First-principles data

An In atom (neighbours O at 2.02, 2.07, 2.14, 2.18 and 2.28 Å; nearest metal Zn at 3.03 Å; 2.74 Å from the defect) at an O vacancy holding one H (charge 0; as H on metal; the missing O was bonded to 2 In and 1 Ga; nearest metals Ga at 2.1 Å, Ga at 2.3 Å, In at 2.5 Å, In at 2.7 Å and In at 3.4 Å) in amorphous InGaZnO₄ (a-InGaZnO₄) was studied in LAK on r²SCAN geometries (remark: not checked against measurements; a learned potential made the glass; it may ionize in a larger cell; the isotropic part lacks core polarization; this form is never the stable one in HSE06), where its isotropic ¹¹⁵In hyperfine coupling equals 191 MHz, its principal ¹¹⁵In hyperfine value (smallest in size) equals 188 MHz, its principal ¹¹⁵In hyperfine value (middle in size) equals 188 MHz and its principal ¹¹⁵In hyperfine value (largest in size) equals 198 MHz.